DFT results

crystal & symmetry & system & theory & remark & result \\
\hline
Li2RhPtGa4 & R-3m & under +2% of biaxial strain in the (0001) plane ({111} on the underlying cubic axes) & PBE & - & density of states within about 0.4 eV of the Fermi level 0.326 states/eV per atom \\
TiHfN2 & C2/m, #12 & W dopant on a Hf site (W_Hf), 25% W substitution & PBEsol & - & density of states within about 0.4 eV of the Fermi level 0.367 states/eV per atom \\
SnTa12GeSi2 & Fm-3, #202 & - & r2SCAN & - & density of states within about 0.4 eV of the Fermi level 0.882 states/eV per atom; energy of mixing from Ta6GeSi and Ta6SnSi in the Pm-3 structure -8.009 meV/atom \\
Au3Sc & P6_3/mmc, #194 & neutral Au antisite on the Sc site (Au_Sc), 24 atoms/cell & AM05 & - & density of states within about 0.4 eV of the Fermi level 0.475 states/eV per atom \\
Al4N2SbP & Pm, #6 & neutral Al vacancy defect (v_Al) (site 1 of 4), 32 atoms/cell & r2SCAN & - & density of states within about 0.4 eV of the Fermi level 0.155 states/eV per atom \\
Rb2Hg7 & P-3m1 & - & PBEsol & - & density of states within about 0.4 eV of the Fermi level 0.360 states/eV per atom \\
InBNSb & R3m, #160 & S dopant on a N site (S_N), 1 out of 7 & r2SCAN & - & density of states within about 0.4 eV of the Fermi level 0.113 states/eV per atom \\
ZnSiAsBi & R3m, #160 & - & PBE & - & density of states within about 0.4 eV of the Fermi level 0.072 states/eV per atom \\
yttrium monoselenide & I4/mmm, #139 & neutral Se vacancy defect (v_Se), biaxial ε_∥ = -2% on (001), 32 atoms/cell & LDA & - & density of states within about 0.4 eV of the Fermi level 0.485 states/eV per atom \\
TaSiC2 & P3m1, #156 & - & PBEsol & - & density of states within about 0.4 eV of the Fermi level 0.287 states/eV per atom \\
TaYSi2 & Pmc2_1, #26 & Hf dopant on a Ta site (Hf_Ta), 25% Hf substitution & r2SCAN & - & density of states within about 0.4 eV of the Fermi level 0.332 states/eV per atom \\
WK2Br3Cl3 & Fmm2, #42 & - & r2SCAN & doubtful & density of states within about 0.4 eV of the Fermi level 0.779 states/eV per atom \\
TiZrSe4 & P2/m, #10 & neutral Se vacancy defect (v_Se) (next to 2 Ti and 1 Zr), biaxial ε_∥ = +2.4% on (100), 24 atoms/cell & r2SCAN & - & density of states within about 0.4 eV of the Fermi level 0.367 states/eV per atom \\
rock-salt yttrium antimonide & - & As dopant on a Sb site (As_Sb), 1 out of 16 & PBE & - & density of states within about 0.4 eV of the Fermi level 0.155 states/eV per atom \\
Sc2LuN3 & P-3m1, #164 & - & SCAN & - & density of states within about 0.4 eV of the Fermi level 0.020 states/eV per atom \\
Ni3Pt2Co3 & P-4m2, #115 & Cu dopant on a Ni site (Cu_Ni) (next to 4 Co, 4 Ni and 4 Pt), 16.7% Cu doping, +0.8% biaxial strain in the (001) plane & AM05 & - & density of states within about 0.4 eV of the Fermi level 1.150 states/eV per atom; spin polarisation near the Fermi level -55.74 %; net spin moment of the cell 15.38 μB; largest spin moment on one atom 1.831 μB \\